{"compound": "HfPd5Si", "space_group": "No. 123", "system": "(113)-oriented surface", "method": "r²SCAN", "surface formation energy [J m-2]": 1.81}
{"compound": "Sc17Ir6WO36", "space_group": "No. 1", "method": "r²SCAN", "theoretical density [g/cm^3]": 6.32, "energy relative to the most stable decomposition products [meV/atom]": 160, "energy of cohesion [eV atom⁻¹]": 6.60}
{"compound": "BaAs2", "space_group": "Pc", "method": "HSE", "calculated energy gap [eV]": 0.88}
{"compound": "BaHf(PO4)2", "space_group": "C2/m", "method": "r²SCAN", "net magnetic moment μ [Bohr magnetons per atom]": 0.00}
{"compound": "Zn3TeSe2", "space_group": "No. 9", "method": "the study of doping limits (r²SCAN+rVV10, against HSE06's band edges)", "n-type doping limit below the CBM [eV]": 0.10, "p-type doping limit relative to the valence band maximum [eV]": -0.41}
{"compound": "Al2GeO5", "space_group": "No. 63", "method": "HSE", "calculated min. direct gap [eV]": 6.11, "bandgap calculated with spin–orbit coupling (SOC) [eV]": 6.11, "theoretical density [g/cm^3]": 4.37, "energy relative to the most stable decomposition products [meV/atom]": 53}
{"compound": "Ir2Al3", "space_group": "No. 164", "method": "r²SCAN", "calculated energy gap [eV]": 0.00}
{"compound": "orthorhombic GdCrO3", "method": "r²SCAN+U", "remark": "the magnetic order is undecided", "net magnetic moment μ [Bohr magnetons per atom]": 0.00}
{"compound": "Na2W2O7", "space_group": "No. 36", "method": "HSE", "calculated min. direct gap [eV]": 3.86, "bandgap calculated with spin–orbit coupling (SOC) [eV]": 3.53}
{"compound": "Li2GeO3", "space_group": "No. 36", "system": "(100)-oriented surface", "method": "HSE06, as a correction to r²SCAN+rVV10", "HSE06 ionisation potential (IP) [eV]": 7.36, "E_vac − E_CBM (HSE06, most stable face) [eV]": 1.67}
{"compound": "CrICl2", "space_group": "No. 12", "method": "rev-vdW-DF2", "V/N [Å3/atom]": 26.1}
{"compound": "Ag2CdGeTe2Se2", "space_group": "No. 5", "system": "(100)-oriented surface", "method": "r²SCAN+rVV10", "IP [eV]": 5.10}